Formula & Symmetry & Theory & Remark & Formation energy from the elements [eV/atom] \\
\hline
AlVGe2 & R3m & TPSS & doubtful: it includes the strain energy of another functional's geometry & 0.38 \\
trigonal CoAg2Al & P3m1, No. 156 & r2SCAN meta-GGA & doubtful: it includes the strain energy of another functional's geometry & 0.07 \\